Simulation summary

We ran DFT-LDA on a Si_{Al} center (site 1 of 2) in InGaAlP₃ [P3m1] (1 out of 6) (remark: doubtful) and found that its total magnetization of the cell is 0.367 μ_B and its largest local magnetic moment (spin contribution) is 0.091 μ_B.